Simulation summary

| Formula | Case | Method | Remark | Force constant k of the Ni–As stretch (4 nearest As atoms) [eV/Å²] |
|---|---|---|---|---|
| zincblende InAs | Ni_In defect, neutral, 3 unpaired electrons | r2SCAN | the host's gap nearly or wholly closes in this functional | 4.3 |